r²SCAN gives monoclinic Cu$_{3}$NiLa$_{3}$ (C2/m) a minimum Ni–Cu interatomic distance of 2.45 Å, a shortest Cu–Cu distance of 2.47 Å, a minimum La–Ni interatomic distance of 2.91 Å and a minimum La–Cu interatomic distance of 2.97 Å. r²SCAN gives monoclinic Ru$_{2}$Eu$_{5}$O$_{12}$ (C2/m) an E$_{form}$ of -2.54 eV per atom. r²SCAN predicts that RhPt2Al4 (R-3m) has an incompressibility of 178 GPa. r²SCAN gives Pb3Gd8O8 (C2/m) an E$_{form}$ of -2.83 eV per atom. r2SCAN+U predicts that AgPuO3 (Pnma) has a Pu spin moment magnitude (with SOC) of 2.60 μB and a net spin moment with SOC of 2.85 μB per formula unit. r2SCAN+rVV10 gives C8H24Cl2N4 (P21/c) a shear modulus of 5.7 GPa, a Young's modulus (Y) of 14.9 GPa, a Poisson's ratio of 0.30, a ρ of 1.27 g/cm³, a bulk modulus of 11.2 GPa and a universal elastic anisotropy index of 2.6. r2SCAN+rVV10 shifted to the HSE06 gap gives monoclinic ThCeBa$_{2}$P$_{4}$ (P2/m) an index of refraction along b at a wavelength of 589 nm of 2.77, an index of refraction at 589 nm along a principal axis tilted 3° from a of 2.85 and a refractive index approximately perpendicular to (001) at a wavelength of 589 nm of 2.90. r²SCAN gives triclinic NbLi$_{2}$S$_{3}$ (P-1) an energy above the convex hull of 44 meV atom⁻¹, an energy of cohesion of 4.44 eV per atom and a ρ of 3.33 g/cm³. r2SCAN+rVV10 gives rhombohedral La$_{3}$Ba$_{5}$Se$_{8}$ (R-3m) an average Bader volume per Ba atom of 28.1 Å3, an average Bader volume per La atom of 24.1 Å3 and an average Bader volume per Se atom of 38.3 Å3. r²SCAN gives TaMoFe (P4/nmm) a shortest Fe–Fe distance of 2.59 Å, a minimum Ta–Fe interatomic distance of 2.65 Å and a shortest Mo–Mo distance of 2.69 Å. r²SCAN predicts that tetragonal MnRu$_{2}$Ge (P4/mmm) has a N(E$_{F}$) of 0.38 per eV per atom. r2SCAN+rVV10 predicts that As2 K2 Rb2 Zn1 (#166) has an E$_{form}$ of -0.56 eV per atom. r²SCAN gives tetragonal ZnCuCaSi$_{2}$ (I-4m2) an orbital-resolved DOS at E$_{F}$ for Ca 3d (eV⁻¹ per Ca atom) of 0.20, an orbital-resolved DOS at E$_{F}$ for Cu 3d (eV⁻¹ per Cu atom) of 0.089, an orbital-resolved DOS at E$_{F}$ for Zn 3d (eV⁻¹ per Zn atom) of 0.012 and an orbital-resolved DOS at E$_{F}$ for Si 3p (eV⁻¹ per Si atom) of 0.27. r²SCAN predicts that monoclinic Cu$_{2}$Pt$_{5}$Pd$_{5}$ (C2/m) has an absorption cross section per unit volume of a small sphere in water from 400 to 700 nm of 14 μm²/μm³ and an absorption cross section per unit volume of a small sphere in water from 700 to 1350 nm of 2.5 μm²/μm³. r2SCAN+rVV10 gives monoclinic NpCsSe$_{2}$F (P2$_{1}$/m) an electron occupation of the 4p subshell per selenium atom of 4.6, a selenium 4p band centre (filled states only, valence band top at zero) of -1.60 eV, an electron occupation of the 2p subshell per fluorine atom of 5.5 and a fluorine 2p band centre (filled states only, valence band top at zero) of -5.09 eV. r²SCAN predicts that monoclinic PaO$_{5}$As (C2/c) has an electron effective mass along the c axis of 14 m0. HSE predicts that monoclinic V$_{3}$O$_{5}$F (C2/m) has a theoretical VBM–CBM gap of 0.51 eV. r²SCAN predicts that tetragonal AlRu$_{5}$Hf$_{4}$ (P4/mmm) has a zz component of the Al electric-field-gradient tensor in its principal axis system of -1.24 ×10²¹ V/m², an EFG asymmetry parameter η at the Al site of 0.00, a magnitude of e²qQ/h at the Al site of 4.41 MHz and a maximum aluminum nuclear quadrupole resonance (NQR) frequency of 1.32 MHz. r2SCAN+rVV10 predicts that orthorhombic Tm$_{2}$BaS$_{4}$ (Pnma) has a conduction-band density-of-states effective mass of 0.54 m0, a N$_{c}$ at 300 K of 1e+19 per cm³, an E$_{CB2}$ − E$_{CB1}$ of 0.33 eV, a hole effective mass m$_{p}$* of 0.94 m0, a m$_{dh}$* of 1.4 m0 and a valence-band effective DOS at 300 K of 3.9e+19 per cm³. r²SCAN predicts that BaCaSn6 (P-6m2) has an E$_{form}$ of -0.37 eV per atom. r²SCAN predicts that rhombohedral IrCa$_{3}$O$_{6}$ (R-3) has a Pugh ratio (K/G) of 2.43, a compressional wave velocity of 6.03 km/s, a transverse acoustic velocity of 3.11 km/s, a mean sound velocity v$_{m}$ of 3.48 km/s, a Debye temperature of 432 K and a minimum lattice thermal conductivity of 1.2 W/(m·K). r²SCAN predicts that monoclinic ordered W$_{0.2}$Mo$_{0.8}$ (C2/m) has a theoretical VBM–CBM gap of 0.00 eV. r2SCAN+U shifted to the HSE06 gap predicts that orthorhombic CoNiGeO$_{4}$ (Imma) has a long-wavelength limit of the optical refractive index n$_{∞}$ of 2.00, an electronic contribution to the dielectric constant of 4.01, a refractive index at 589 nm of 2.05, a long-wavelength birefringence of 0.011, a birefringence (λ = 589 nm) of 0.013 and an Abbe's number of 29. r²SCAN predicts that hexagonal AlTi$_{4}$C$_{2}$As (P-6m2) has an incompressibility of 157 GPa.